Formula & Space group & System & Functional & Remark & Result \\
\hline
Li8SiO6 & P63cm & +4.5% shear strain between [11-20] and [1-100] & PBE+D3(BJ) & - & calculated smallest direct gap 4.610 eV \\
Ba3HfPb2O9 & Amm2 & - & PBEsol & - & energy of formation -2.35 eV per atom \\
In2GaAlP4 & Cm & - & r2SCAN+D3(BJ) & - & calculated smallest direct gap 1.668 eV \\
MnCoSSe & - & two-dimensional structure & LDA & - & calculated band gap 0.00 eV \\
NbTiS4 & P-3m1 & same cell size and shape as NbSnS4 & r2SCAN+rVV10 & - & calculated band gap 0.00 eV \\
NbWSe3Te & P3m1 & (0001) biaxial strain, ε∥ = +2.25%, ε⊥ = 0 & PBE+D3(BJ) & - & density of states within about 0.2 eV of the Fermi level 0.570 states/eV per atom; energy relative to the unstrained cell 11.51 meV/atom; mean in-plane stress, positive in tension 3.973 GPa \\
WCrO6 & - & two-dimensional structure, biaxial strain ε∥ = +3% & PBE & doubtful & ionization potential 9.05 eV \\
HfZrSnS6 & P3m1 & -1% biaxial strain in the (0001) plane & GLLB-SC & - & calculated smallest direct gap 2.375 eV \\
Y2TaNbO8 & C2 & ε = +1.5% along [001], all other strain components zero & MACE-MPA-0 (machine-learned potential) & - & lowest optical phonon at the zone centre (negative if imaginary) 102.8 cm⁻¹ \\
Sb2STe2 & R3m & +0.5% isotropic strain within the (0001) plane & HSE06@PBE & doubtful: the k-points may have missed a band edge, or a crossing of bands & calculated band gap 0.60 eV \\
In2Sb2SeTe5 & Cm & - & RPBE+D3 & doubtful: it includes the strain energy of another functional's geometry & energy of formation -0.26 eV per atom \\
Ga2Al3P2As3 & R3m & ε_[1-100] = +1%, uniaxial & PBEsol & - & lattice constant a 3.978 Å; lattice constant c 48.28 Å; density 3.844 g/cm³; mean distance to the nearest neighbour 2.406 Å; shortest distance from As to its first shell of neighbours 2.433 Å; longest distance from As to its first shell of neighbours 2.457 Å \\